First-principles data

Compound; Space group; System; Theory; Remark; Result; experiment
tetragonal Ag4 Nb1; I4/m, tetragonal; (001) biaxial strain, ε∥ = -3%, ε⊥ = 0; LAK; -; calculated band gap Eg 0.00 eV; -
orthorhombic Al3 Co3 Li3 Nb2 V1; Imm2, orthorhombic; -; HSE; -; mean nearest-neighbour (NN) distance of vanadium for a coordination number of 8 2.474 angstrom; -
cubic Ag1 Ca2 Ga1; Fm-3m, cubic; -; r²SCAN; -; "density ρ 4.338 g/cm³; mean nearest-neighbour distance 3.176 angstrom; a-axis lattice constant 7.335 angstrom; average nearest-neighbor distance at the 8-coordinate Ga site 3.176 angstrom"; -
Ba2CaO3; Immm; on the lattice of Ba2SrO3; DSH; -; calculated band gap Eg 4.86 eV; -
LiHgBr3; C2/m; +1% biaxial strain in the (001) plane; HSE06+D3(BJ); -; atomic volume 28.2 Å3/atom; -
rhombohedral ordered Sn0.5Ge0.5S0.25Te0.75; R3m, rhombohedral; -; SevenNet-0 (machine-learned potential); -; "C44 9.11 GPa; Hill-averaged Poisson ratio 0.314; polycrystalline P-wave velocity 2.770 km s⁻¹; transverse sound velocity vt of the polycrystalline aggregate 1.444 km s⁻¹; Debye temperature from elastic constants 156.0 K"; -
orthorhombic Cd3 Pb1 Se3 Te1; Pmm2, orthorhombic; (010) biaxial strain, ε = +1.5%; optPBE-vdW; -; calculated direct gap Eg,dir 1.514 eV; -
tetragonal Br4 Cs2 I2 Mn1 Sr1; I4/mmm, tetragonal; -; LDA; doubtful; conduction-band effective mass 2.43 mₑ; -
Al4PAs3; R3m; +1% biaxial strain in the (0001) plane; PBEsol+D3(BJ); -; calculated band gap Eg 1.35 eV; -
orthorhombic ordered Al1.5Ga0.5CO; Fmm2, orthorhombic; -0.8% [010] uniaxial strain; GGA-PBEsol; -; atomic volume 11.4 Å3/atom; -
2H-silicon carbide; -; +0.8% [1-100] uniaxial strain; PET-OMat-S (machine-learned potential); -; "κl,avg (300 K) 398.5 W/m·K; κph(300 K) perpendicular to the c axis 428.7 W/m·K; κL along the c axis at 300 K 338.2 W/m·K; κl,avg (300 K, no isotope scattering) 443.6 W/m·K"; "SiC (6H, P63mc): thermal conductivity = 4.9 W/(cm K) (293 K, doping 1e17 cm-3); unstrained SiC (4H, P63mc): thermal conductivity = 345 W/(m K) (single crystal, along c, 300 K, semi-insulating); unstrained SiC (6H, P63mc): thermal conductivity = 490 W/(m K) (single crystal, in the basal plane, 300 K, high purity)"
monoclinic In3 Sb2 Se6 Y1; Cm, monoclinic; -; GGA-PBEsol; -; enthalpy of formation -0.59 eV atom⁻¹; -
BaLaZn3In; P3m1; -; MACE-MPA-0 (machine-learned potential); doubtful: the cell and its end members may not have kept one structure; mixing energy relative to BaLaZn4 and BaLaIn4 in the P6/mmm structure -19.15 meV per atom; -
rhombohedral ordered Cd0.5Hg0.5Se0.5Te0.5; R3m, rhombohedral; (0001) biaxial strain, ε∥ = +3%, ε⊥ = 0; SevenNet-l3i5+D3(BJ) (machine-learned potential); -; "ΔE vs. the undeformed cell 16.58 meV per atom; half-trace of the in-plane stress tensor (compression negative) 2.603 GPa"; -
Cd2Hg3Zn3Te8; P3m1; -; r2SCAN+rVV10; -; atomic volume 32.2 Å3/atom; -
RbLiSO4; F-43m; on the lattice of CsLiSO4; SCAN0; -; calculated band gap Eg 7.66 eV; -
In4N3As; Pmm2; -; r²SCAN; -; "a-axis lattice constant 3.694 angstrom; unit-cell parameter b 7.533 angstrom; c-axis lattice parameter 5.221 angstrom; density ρ 6.585 g/cm³; mean nearest-neighbour distance 2.234 angstrom"; -
orthorhombic Ge1 Sc3 Te2; Immm, orthorhombic; in the Sc3SiTe2 lattice; r²SCAN; -; "mean nearest-neighbour distance 2.783 angstrom; average nearest-neighbor distance at the 6-coordinate Ge site 2.746 angstrom"; -
Na2SnCd2Te4; C2/m; -; GGA-PBEsol; doubtful; directionally averaged hole effective mass (harmonic mean) 0.396 mₑ; -
hexagonal Al3 Sc2 Zn1; P63/mmc, hexagonal; -; HSE; -; enthalpy of formation -0.48 eV atom⁻¹; -
trigonal In1 Rb2 S4 Sc1; P-3m1, trigonal; -; optB88-vdW; -; enthalpy of formation -1.61 eV atom⁻¹; -
monoclinic Mg2 O1 S3 Sn1; Cm, monoclinic; applied [001]–[010] shear of +1.8%; PET-OMAD-S (machine-learned potential); without LO-TO splitting; maximum zone-center phonon frequency (no LO-TO splitting) 553 cm-1; -
SrSnF6; P312; +5.4% shear strain between [11-20] and [1-100]; GGA-PBEsol; -; "wavenumber of the lowest-lying optical phonon at the Brillouin zone centre (negative if imaginary) 55.94 cm-1; mean clamped-ion dielectric constant 2.064; mean long-wavelength refractive index 1.437"; -
cubic Au1 Fe4 Zr1; F-43m, cubic; (001) biaxial strain, ε = -1.5%; r²SCAN; -; net magnetization 1.53 μB per atom; -